With HSE06 on r2SCAN+rVV10 geometries, we obtain for a free-standing (101) film of 8 cation layers cut from polar orthorhombic (Pca21) HfO2 (polar axis c, with 1 × (3 O replaced by 2 N) on each face per 36 Å² cell, faces named by its polarization as cut) (remark: not checked against measurements; the film left that phase as it relaxed, and what it became depends on the search; the k-mesh can miss a band edge) an ionisation energy (polarization's positive face) of 5.97 eV, an ionisation energy (polarization's negative face) of 5.96 eV, an electron affinity (polarization's positive face) of 1.22 eV, an electron affinity (polarization's negative face) of 1.21 eV and a computed band gap (counting any surface states) of 4.7 eV.

Calculations on a free-standing (111) film of 4 cation layers cut from polar orthorhombic (Pca21) Hf0.5Zr0.5O2 (polar axis c, Hf and Zr in alternate planes, bare) with one-shot HSE06 on r2SCAN+rVV10 orbitals and geometries (remark: this method missed its lab check; the k-mesh can miss a band edge) yield an ionisation energy (from the bulk band edge, polarization's positive face) of 7.30 eV and an ionisation energy (from the bulk band edge, polarization's negative face) of 8.80 eV.

Calculations on an isolated slab with 8 metal-atom layers built from bulk ferroelectric Pca21 ZrO₂ in the (011) orientation (polar axis along c, under +3% biaxial strain, clean surfaces labeled by the as-cut polarization) with one-shot HSE06 on r2SCAN+rVV10 orbitals and geometries (remark: not checked against measurements; the film left that phase as it relaxed, and what it became depends on the search; the k-mesh can miss a band edge) yield an ionisation energy (polarization's positive face) of 7.05 eV, an ionisation energy (polarization's negative face) of 7.05 eV, an electron affinity (polarization's positive face) of 1.61 eV, an electron affinity (polarization's negative face) of 1.61 eV and a computed band gap (counting any surface states) of 5.5 eV.